4H-SiC, boron–magnesium complex (B_C–Mg_Si), 4H polytype, charge 0, spin 1/2, on the hexagonal site of Si and the quasi-cubic site of C, about C1 symmetry, nucleus: C with 4 Si at 1.88 to 1.89 Å, 2.9 Å from the atom with the most spin by r²SCAN on HSE06 geometries (remark: this charge is never the stable one; in a test radical the isotropic part was over 25% off the all-electron value) → isotropic ¹³C hyperfine coupling constant 14.0 MHz, dipolar ¹³C hyperfine coupling constant T (A∥ = a_iso + 2T) 6.44 MHz
diamond (C), beryllium–sulfur complex (Be_C–S_C), charge -1, spin 1/2, about Cs symmetry, nucleus: C with 4 C at 1.51 to 1.56 Å, 2.96 Å from the atom with the most spin, mean of 2 alike by HSE06 → isotropic ¹³C hyperfine coupling constant 31.1 MHz, dipolar ¹³C hyperfine coupling constant T (A∥ = a_iso + 2T) 0.77 MHz, spin-up minus spin-down electron count in the atom's Voronoi cell 0.008 electrons, s contribution to the site's PAW-sphere spin magnetisation 0.004 electrons, p-projected spin magnetization within the atom's PAW sphere 0.002 electrons